First-principles data

At the r2SCAN level, an In atom (bonded to 6 O; 2.65 Å from the defect) at interstitial H (charge -1; as a hydroxyl; nearest metals In at 2.6 Å, In at 3.0 Å, In at 3.0 Å, In at 3.3 Å and In at 3.3 Å) in amorphous In-Zn oxide (In:Zn = 5:1) (remark: such values missed their lab check, which had only other elements; a learned potential made the glass; the structure isn't a minimum in HSE06; it may ionize in a larger cell; metals trap two of the electrons, and in HSE06 such forms are almost never as stable as charge +1; includes a lasting rearrangement of the glass) shows a ¹¹⁵In NQCC (C_Q) of 83 MHz and a η (EFG) of 0.52.
At the LAK on r2SCAN geometries level, an In atom (bonded to 5 O; 3.09 Å from the defect) at interstitial H (charge -1; as H on metal; nearest metals Ga at 1.6 Å, Zn at 1.8 Å, Ga at 2.8 Å, Ga at 2.9 Å and In at 3.1 Å) in amorphous In-Ga-Zn-O (In:Ga:Zn = 1:4:1) (remark: such values missed their lab check, which had only other elements; a learned potential made the glass; usually not the lowest form at this charge; includes a lasting rearrangement of the glass; the sign means little, as η is near 1) shows a ¹¹⁵In NQCC (C_Q) of 129 MHz.
At the HSE06 on r2SCAN geometries level, an In atom (bonded to 6 O at 2.08 to 2.30 Å) in amorphous In-Ga-Zn-O (In:Ga:Zn = 2:3:1) (pristine, quenched model 3) (remark: such values missed their lab check, which had only other elements; a learned potential made the glass) shows a ¹¹⁵In NQCC (C_Q) of -170 MHz.
According to HSE06 on r2SCAN geometries, an In atom (bonded to 6 O at 2.09 to 2.62 Å) in indium gallium oxide (amorphous, 1 In per 2 Ga) (pristine, quenched model 3) (remark: such values missed their lab check, which had only other elements; a learned potential made the glass) has a ¹¹⁵In NQCC (C_Q) of 284 MHz.
At the LAK on r2SCAN geometries level, an In atom (with a share of the trapped electrons; neighbours O at 2.17, 2.22 and 2.23 Å; nearest metal Zn at 2.58 Å; 1.42 Å from the defect) at an O vacancy with one H 2.7 Å away (charge -1; as H on metal; the missing O was bonded to 1 In and 3 Zn; the metals nearest to the vacant site are In at 1.4 Å, Zn at 2.2 Å, Zn at 2.4 Å, Zn at 3.0 Å and In at 3.2 Å) in amorphous InGaZnO₄ (remark: such values missed their lab check, which had only other elements; a learned potential made the glass; metals trap two of the electrons, and in HSE06 such forms are almost never as stable as charge +1; includes a lasting rearrangement of the glass) shows a ¹¹⁵In NQCC (C_Q) of -299 MHz and a η (EFG) of 0.42.
At the HSE06 on r2SCAN geometries level, an In atom (bonded to 5 O; to 6 O without the defect; 2.36 Å from the defect) at an O vacancy holding two H (charge +2; as one H on metal and a hydroxyl; the missing O was bonded to 4 In; nearest metals In at 2.1 Å, In at 2.1 Å, In at 2.4 Å, In at 2.6 Å and In at 3.5 Å) in amorphous In₂O₃ (remark: such values missed their lab check, which had only other elements; a learned potential made the glass) shows a ¹¹⁵In NQCC (C_Q) of 137 MHz.
According to r2SCAN, an In atom (bonded to 6 O at 2.08 to 2.38 Å) in indium gallium oxide (amorphous, 2 In per 1 Ga) (pristine, quenched model 7) (remark: such values missed their lab check, which had only other elements; a learned potential made the glass) has a ¹¹⁵In NQCC (C_Q) of 268 MHz and a η (EFG) of 0.39.
According to r2SCAN, an In atom (bonded to 5 O; to 6 O without the defect; 3.42 Å from the defect) at an O vacancy (charge +2; the missing O was bonded to 2 In and 1 Ga; nearest metals In at 2.3 Å, Ga at 2.3 Å, In at 2.4 Å, Ga at 3.2 Å and In at 3.4 Å) in indium gallium oxide (amorphous, 3 In per 1 Ga) (remark: such values missed their lab check, which had only other elements; a learned potential made the glass; includes a lasting rearrangement of the glass) has a ¹¹⁵In NQCC (C_Q) of -252 MHz and a η (EFG) of 0.38.
According to HSE06 on r2SCAN geometries, an In atom (bonded to 6 O; 3.66 Å from the defect) at an O vacancy holding one H (charge +1; as H on metal; the missing O was bonded to 2 In, 1 Ga and 1 Zn; nearest metals Ga at 1.8 Å, Zn at 2.1 Å, In at 2.2 Å, In at 2.5 Å and In at 3.4 Å) in amorphous In-Ga-Zn-O (In:Ga:Zn = 3:2:1) (remark: such values missed their lab check, which had only other elements; a learned potential made the glass) has a ¹¹⁵In NQCC (C_Q) of 272 MHz.
At the LAK on r2SCAN geometries level, an In atom (with a share of the trapped electrons; neighbours O at 2.17, 2.26, 2.30 and 2.36 Å; nearest metal Zn at 2.75 Å; 2.96 Å from the defect) at interstitial H (charge -1; as a hydroxyl; nearest metals In at 2.5 Å, In at 2.6 Å, Zn at 2.6 Å, Zn at 2.7 Å and Zn at 2.7 Å) in amorphous In-Ga-Zn-O (In:Ga:Zn = 3:1:2) (remark: such values missed their lab check, which had only other elements; a learned potential made the glass; metals trap two of the electrons, and in HSE06 such forms are almost never as stable as charge +1; includes a lasting rearrangement of the glass) shows a ¹¹⁵In NQCC (C_Q) of -249 MHz and a η (EFG) of 0.77.
According to HSE06 on r2SCAN geometries, an In atom (bonded to 6 O; to 5 O without the defect; 3.14 Å from the defect) at an O vacancy (charge +2; the missing O was bonded to 3 In; nearest metals In at 2.2 Å, In at 2.5 Å, In at 3.1 Å, Ga at 3.5 Å and In at 3.5 Å) in amorphous In-Ga-Zn-O (In:Ga:Zn = 3:1:1) (remark: such values missed their lab check, which had only other elements; a learned potential made the glass) has a ¹¹⁵In NQCC (C_Q) of 298 MHz.
At the LAK on r2SCAN geometries level, an In atom (bonded to 6 O; to 5 O without the defect; 2.76 Å from the defect) at interstitial H (charge -1; as a hydroxyl; nearest metals In at 2.6 Å, In at 2.8 Å, In at 2.8 Å, In at 2.8 Å and In at 3.2 Å) in amorphous In-Zn oxide (In:Zn = 2:1) (remark: such values missed their lab check, which had only other elements; a learned potential made the glass; it may ionize in a larger cell; metals trap two of the electrons, and in HSE06 such forms are almost never as stable as charge +1; includes a lasting rearrangement of the glass; the sign means little, as η is near 1) shows a ¹¹⁵In NQCC (C_Q) of -110 MHz.
At the HSE06 on r2SCAN geometries level, an In atom (bonded to 6 O; 2.93 Å from the defect) at interstitial H (charge +1; as a hydroxyl; nearest metals Ga at 2.3 Å, In at 2.6 Å, Ga at 2.7 Å, In at 2.9 Å and In at 2.9 Å) in indium gallium oxide (amorphous, 1 In per 5 Ga) (remark: such values missed their lab check, which had only other elements; a learned potential made the glass) shows a ¹¹⁵In NQCC (C_Q) of 109 MHz.
According to LAK on r2SCAN geometries, an In atom (bonded to 5 O; to 6 O without the defect; 2.17 Å from the defect) at an O vacancy (charge 0; the missing O was bonded to 3 In and 1 Zn; nearest metals Zn at 1.7 Å, In at 2.0 Å, In at 2.2 Å, In at 2.8 Å and Zn at 3.0 Å) in amorphous In-Ga-Zn-O (In:Ga:Zn = 5:1:3) (remark: such values missed their lab check, which had only other elements; a learned potential made the glass; it may ionize in a larger cell) has a ¹¹⁵In NQCC (C_Q) of 138 MHz.
According to LAK on r2SCAN geometries, an In atom (bonded to 5 O; 2.58 Å from the defect) at interstitial H (charge +1; as a hydroxyl; nearest metals In at 2.6 Å, In at 2.7 Å, In at 2.7 Å, In at 2.8 Å and In at 2.9 Å) in indium zinc oxide (amorphous, 1 In per 1 Zn) (remark: such values missed their lab check, which had only other elements; a learned potential made the glass) has a ¹¹⁵In NQCC (C_Q) of -118 MHz.
According to LAK on r2SCAN geometries, an In atom (bonded to 6 O; 3.60 Å from the defect) at an O vacancy holding one H (charge +1; as H on metal; the missing O was bonded to 4 Zn; nearest metals Zn at 1.9 Å, Zn at 1.9 Å, Zn at 2.1 Å, Zn at 2.6 Å and Zn at 3.2 Å) in indium zinc oxide (amorphous, 1 In per 5 Zn) (remark: such values missed their lab check, which had only other elements; a learned potential made the glass; the sign means little, as η is near 1) has a ¹¹⁵In NQCC (C_Q) of 200 MHz.
According to LAK on r2SCAN geometries, an In atom (bonded to 5 O; to 6 O without the defect; 2.66 Å from the defect) at an O vacancy (charge +2; the missing O was bonded to 4 In; nearest metals In at 2.1 Å, In at 2.4 Å, In at 2.4 Å, In at 2.7 Å and In at 3.6 Å) in amorphous In-Ga-Zn-O (In:Ga:Zn = 10:1:1) (remark: such values missed their lab check, which had only other elements; a learned potential made the glass) has a ¹¹⁵In NQCC (C_Q) of -304 MHz.
At the r2SCAN level, an In atom (bonded to 7 O; to 6 O without the defect; 3.56 Å from the defect) at an O vacancy with one H 3.2 Å away (charge -1; as H on metal; the missing O was bonded to 3 In and 1 Ga; the metals nearest to the vacant site are Ga at 1.7 Å, In at 1.8 Å, In at 2.5 Å, Ga at 3.6 Å and Ga at 3.7 Å) in indium gallium oxide (amorphous, 1 In per 1 Ga) (remark: such values missed their lab check, which had only other elements; a learned potential made the glass; metals trap two of the electrons, and in HSE06 such forms are almost never as stable as charge +1) shows a ¹¹⁵In NQCC (C_Q) of 221 MHz and a η (EFG) of 0.67.
According to HSE06 on r2SCAN geometries, an In atom (with a share of the trapped electrons; neighbours O at 2.10, 2.13, 2.22 and 2.27 Å; nearest metal Zn at 2.84 Å; 2.43 Å from the defect) at an O vacancy holding one H (charge -1; as H on metal; the missing O was bonded to 1 In and 2 Zn; nearest metals Zn at 1.9 Å, Zn at 2.0 Å, In at 2.4 Å, In at 2.7 Å and Zn at 2.8 Å) in amorphous In-Ga-Zn-O (In:Ga:Zn = 5:1:6) (remark: such values missed their lab check, which had only other elements; a learned potential made the glass; metals trap two of the electrons, and in HSE06 such forms are almost never as stable as charge +1) has a ¹¹⁵In NQCC (C_Q) of 209 MHz and a η (EFG) of 0.41.
According to r2SCAN, an In atom (bonded to 5 O at 2.04 to 2.35 Å) in amorphous In-Ga-Zn-O (In:Ga:Zn = 1:2:1) (pristine, quenched model 5) (remark: such values missed their lab check, which had only other elements; a learned potential made the glass) has a ¹¹⁵In NQCC (C_Q) of 368 MHz and a η (EFG) of 0.26.
According to r2SCAN, an In atom (bonded to 6 O; 2.80 Å from the defect) at interstitial H (charge +1; as a hydroxyl; nearest metals Zn at 2.4 Å, Zn at 2.4 Å, Zn at 2.5 Å, In at 2.8 Å and Ga at 2.8 Å) in amorphous In-Ga-Zn oxide (In:Ga:Zn = 1:3:6) (remark: such values missed their lab check, which had only other elements; a learned potential made the glass; includes a lasting rearrangement of the glass) has a ¹¹⁵In NQCC (C_Q) of -78 MHz and a η (EFG) of 0.88.